First-principles data

BeZnTe2 (space group P3m1), (11-20) surface plane, 4.1 Å thick film by HSE12s => IP 6.4 eV
YGaF6 (space group Fm-3m), (001) surface plane, 4.1 Å thick film by HISS => IP 10.6 eV
Mg2MnCl6, neutral manganese on the magnesium site in a sheet, 27 atoms per supercell by r2SCAN+rVV10 => IP 6.9 eV
Ag2HgGeS2Te2 (space group Fmm2), (110) surface plane, 9.0 Å thick film by DFT (r2SCAN) (remark: doubtful: the cells may differ in a second way, such as a distortion that only some of them made, so their differences needn't come from the stated change) => IP 5.4 eV
LiAuH2 (space group R-3m), (11-20) surface plane, 11.0 Å thick film by mTASK => IP 4.8 eV
Sr2AlBiO6 (space group I4/m), (100) surface plane, 5.6 Å thick film by DFT (r2SCAN) => IP 5.3 eV
HgSe (space group Pmn21), (100) surface, 9.8 Å film by hybrid DFT (HSE06) => IP 5.6 eV [experimental value: HgSe (F-43m): ionisation energy 5.8 eV (photoelectric threshold)]
Li2TlAsS4 (space group I-42m), (100) surface plane, 9.9 Å thick film by DFT (r2SCAN) => IP 6.2 eV
Sc3GaAlN5 (space group Imm2), (010) surface plane, 4.4 Å thick film by vdW-DF-cx => IP 3.8 eV
zirconium(IV) nitride (space group R-3m), (11-20) surface plane, 8.5 Å thick film by HISS => IP 4.0 eV
BeTl2GeTe4 (space group I-42m), (001) surface plane, 16.4 Å thick film by hybrid DFT (HSE06) => IP 5.1 eV
Cu2ZnSiS3Se (space group Cm), (010) surface plane, 14.8 Å thick film by r2SCAN+D3(BJ) => IP 5.6 eV
In2Te (space group P-3m1), (0001) surface plane, 5.5 Å thick film by hybrid DFT (HSE06) => IP 4.5 eV
BaCoTaO5 (space group C2/c), (010) surface plane, 9.5 Å thick film by DFT (PBEsol) => IP 5.1 eV
RbBS2, slab model of the (11-20) surface, approximately 8 Å thick by DFT (PBEsol) => IP 4.1 eV
beryllium diphosphide (space group P21/c), (001) surface plane, 10.3 Å thick film by HSE12s => IP 5.6 eV
In3Ga2P4Sb (space group Cm), (010) surface plane, 6.2 Å thick film by hybrid DFT (HSE06) => IP 5.6 eV
CoSb2O3Br2, two-dimensional crystal by vdW-DF2 (remark: not the ground state) => IP 5.9 eV
Ca2SnTe3 (space group P-3m1), (11-20) surface plane, 8.9 Å thick film by TASK => IP 4.4 eV
La2AsBi (space group R-3m), (11-20) surface, 8.9 Å film by BEEF-vdW => IP 3.8 eV
YScO3 (space group R-3), (10-11) surface, 13.6 Å film by hybrid DFT (HSE06) => IP 5.6 eV
In4S2Se3Te, two-dimensional crystal by PBEsol+D3 (remark: doubtful) => IP 5.6 eV
CdHg4S2Se3 (space group Imm2), (100) surface plane, 4.3 Å thick film by HISS => IP 6.3 eV
ordered Sr0.2Ca0.8S (space group C2/m), (110) surface plane, 11.4 Å thick film by HISS => IP 5.5 eV
Pb3S2Se (space group P21/m), (100) surface plane, 14.6 Å thick film by DFT (PBEsol) => IP 4.7 eV
Na2ThAs2 (space group P-3m1), (10-11) surface plane, 17.2 Å thick film by DFT (r2SCAN) => IP 4.5 eV
MoTe2 (space group P-6m2), sheet, 1 layer by EV93 => IP 4.5 eV [experimental value: MoTe2 (P63/mmc): ionisation energy 4.9 eV ((0001) face, photoemission)]
AgBi2S3Cl (space group P21/m), (010) surface plane, 4.0 Å thick film by DFT (PBEsol) => IP 5.4 eV
cubic magnesium silicide, (311) surface plane, 22.9 Å thick film by hybrid DFT (HSE06) => IP 4.0 eV
Sn3S4Se2, neutral sulfur on the selenium site in a sheet, 36 atoms per supercell by DFT (r2SCAN) (remark: doubtful) => IP 6.7 eV
MgCdHgTe3 (space group Cm), (010) surface plane, 4.6 Å thick film by HSEsol => IP 6.0 eV
Pb6S5Te (space group P2/m), (110) surface plane, 11.0 Å thick film by hybrid DFT (HSE06) => IP 5.2 eV